Computed values

We ran HSE on polar orthorhombic (Pca21) Hf0.25Zr0.75O2 with La on 12.5% of the cation sites and compensating vacancies on 3.12% of the O sites (stress-free, one quasi-random Zr21Hf7La4O62 cell, single domain, axis 1 the long one and 3 along the polarization as counted from fluorite) (remark: not checked against measurements; the polar phase is strongly distorted) and found that its elastic constant C44 is 68 GPa, its elastic constant C55 is 52 GPa and its elastic constant C66 is 73 GPa. We ran GGA-PBEsol on the band of the symmetric Hf-Cl stretch of Cl bonded to Hf (one mode per cell) at the reacting site after the step O-H* + HfCl4 → O-HfCl3* + HCl on Si0.5Ge0.5(100), with OH on each dimer's Si and H on its Ge, on alternate sides of the row (1.2 nm² cell) (remark: one random arrangement of the alloy; the product may have lower forms) and found that its harmonic wavenumber is 361 cm-1. When gaseous Ni(EtCp)(OH) (name: (ethylcyclopentadienyl)(hydroxo)nickel) is calculated with G0W0@ωB97X-D3(BJ)//ωB97X-D3(BJ) (remark: not checked against measurements), the binding energy of occupied level 25 (counted from the highest, with levels of like energy grouped) is 14.6 eV, the binding energy of occupied level 26 (counted from the highest, with levels of like energy grouped) is 14.8 eV, the binding energy of occupied level 27 (counted from the highest, with levels of like energy grouped) is 15.6 eV, the binding energy of occupied level 28 (counted from the highest, with levels of like energy grouped) is 15.6 eV, the binding energy of occupied level 29 (counted from the highest, with levels of like energy grouped) is 15.8 eV and the binding energy of occupied level 30 (counted from the highest, with levels of like energy grouped) is 17.0 eV. We ran RPBE on rescaled PBEsol geometries on a foreign Sn atom on the (111) crystal face of Co (Fm-3m) (Sn substituting for a surface-layer Co atom at the foot of the close-packed B-type step (triangular microfacet) on unreconstructed vicinal (332), terrace width 11.3 Å, one Sn per 7.3 Å of step) and found that its magnetic moment of Sn is 0.1 μB. When substitutional As at a top-layer Al site of the Al-terminated NiAl(100) surface is calculated with r2SCAN+rVV10 on rescaled rev-vdW-DF2 geometries (remark: the same calculation in rev-vdW-DF2 missed its lab check on pure metals; the clean slab may be magnetic; metastable, as the impurity lies lower away from the site), the substitution energy (As taken from gaseous AsH3 minus 3/2 H2, Al returned to solid Al) is -0.66 eV. When an arsenic–gallium defect pair (AsGa–GaAs) in GaAs (charge +1, spin 1/2, about Cs symmetry, nucleus: Ga with 1 Ga at 2.39 Å and 3 As at 2.45 to 2.47 Å, 2.39 Å from the atom with the most spin) is calculated with HSE (remark: probably depends on the cell's size; sensitive to the k-mesh; rough, as it's sensitive to the k-mesh; the isotropic part lacks core polarization), the principal ⁶⁹Ga hyperfine value (smallest in size) is -55.4 MHz, the principal ⁶⁹Ga hyperfine value (middle in size) is -56.0 MHz and the principal ⁶⁹Ga hyperfine value (largest in size) is -58.0 MHz. We ran r2SCAN molecular dynamics on the recoil ejection of Ag from the surface of clean Ag(100) (3.781 eV of kinetic energy imparted along the outward normal to the outermost Ag, bound to the surface by 8 Ag–Ag bonds, 1.33 nm² supercell at 0 K, one MD run) and found that its rise of the Ag (at 204.38 fs) is 3.52 Å and its rise of the Ag (at 264.38 fs) is 4.03 Å. We ran HSE06 on r2SCAN geometries on a Zn atom (neighbours O at 2.11, 2.11, 2.16 and 2.37 Å; H at 1.59 Å; nearest metal Zn at 2.75 Å; 1.59 Å from the defect) at interstitial H (charge -1; as H on metal; nearest metals Zn at 1.6 Å, Zn at 2.2 Å, Zn at 2.7 Å, In at 2.8 Å and Zn at 3.0 Å) in amorphous indium-zinc oxide (2:1 In:Zn) (remark: such values missed their lab check; a learned potential made the glass; usually not the lowest form at this charge; includes a lasting rearrangement of the glass) and found that its quadrupole coupling C_Q of ⁶⁷Zn is -22.2 MHz and its field-gradient asymmetry η is 0.71. When SiH4(ads) → SiH3(ads) + H(ads) on Si-terminated CoSi2(111), iPr-amd-precovered at 1.3 nm⁻² (1.49 nm² cell, iPr-amd: N,N'-diisopropylacetamidinate) is calculated with r2SCAN+rVV10//rev-vdW-DF2 (remark: the same calculation in rev-vdW-DF2 missed its lab check on clean surfaces' barriers), the activation barrier from the adsorbed reactant is 0.40 eV, the reverse activation barrier from the separately adsorbed products is 1.60 eV and the energy of the transition state relative to the gas-phase reactant is 0.16 eV. When the band of the bend of SiH bonded to three Mo (the higher in wavenumber of 2 such; 2 modes per cell) at the reacting site after the step Si2H6 → SiH3* + SiH3* on clean Mo(110) (computational cell 1.1 nm² in area) is calculated with r2SCAN+rVV10 (remark: such values missed their lab check in r2SCAN+rVV10; the product may have lower forms), the harmonic wavenumber (intensity-weighted mean) is 638 cm-1 and the harmonic wavenumber with D in place of H is 470 cm-1. When a surface C atom (bonded to 3 H, and to S of the adsorbate; 1.0 Å below the adsorbate-free surface's top heavy atom) beside reacted SF4 (split into CH3F3S (with CH3 from the slab, with no bond to the surface) and F (on Si)) on α-cristobalite SiO2(101) with 2.4 OSiMe3 and 2.4 OH per nm² (coverage 0.61 per nm²) is calculated with HSE06 ΔSCF on r2SCAN+rVV10 geometries (remark: its lab check passed, but had no case like this; one of several forms of this termination; other products may be lower), the core-level C 1s binding energy (from the vacuum level of the adsorbate-free surface, calibrated to one measured line) is 290.53 eV. When the reaction I(g) → I(surface) on germanium (100) surface, initially bare with p(2×2) buckled dimers, with 9.4 × 10¹⁴ I atoms/cm² adsorbed (periodic surface cell, 1.28 nm² in area) is calculated with HSE06//r2SCAN+rVV10 (remark: r2SCAN+rVV10 missed its lab check on metals; a rebuilt layer, which a real surface needn't reach), the mean reaction energy (from zero up to this coverage) is -1.92 eV.